compound & space group & system & method & remark & ²⁹Si principal hyperfine coupling constant (smallest in magnitude) [MHz] & intermediate-magnitude principal value of the ²⁹Si hyperfine tensor [MHz] & largest-magnitude principal value of the ²⁹Si hyperfine tensor [MHz] \\
\hline
diamond cubic Si & Fd-3m & Cr on Si's site, charge 0, spin 1, about Td symmetry, nucleus: Si with 3 Si at 2.35 Å and 1 Cr at 2.44 Å, 2.44 Å from the atom with the most spin, mean of 4 alike & DFT-HSE06 & may be spin-contaminated; the isotropic part lacks core polarization & 77.4 & 77.4 & 115 \\
β-Si$_{3}$N$_{4}$ & - & As on the N site, charge -3, spin 1/2, on the N site with 3 Si at a mean 1.74 Å, about C1 symmetry, nucleus: Si with 4 N at 1.71 to 1.75 Å, 3.44 Å from the atom with the most spin & DFT-HSE06 & this charge is never the stable one; the isotropic part lacks core polarization & -11.1 & -11.3 & -14.7 \\
4H-SiC & - & Cu on the Si site, 4H polytype, charge -1, spin 1, on the hexagonal site of Si, about C3v symmetry, nucleus: Si with 4 C at 1.84 to 1.90 Å, 3.14 Å from the atom with the most spin, mean of 3 alike & DFT-HSE06 & not fully relaxed; the isotropic part lacks core polarization & 8.92 & 9.26 & 9.75 \\
α-quartz SiO$_{2}$ & P3$_{2}$21 & O self-interstitial, charge +1, spin 1/2, about C1 symmetry, nucleus: Si with 4 O at 1.60 to 1.64 Å, 3.92 Å from the atom with the most spin & DFT-HSE06 & the isotropic part lacks core polarization & -0.01 & 0.81 & 0.85 \\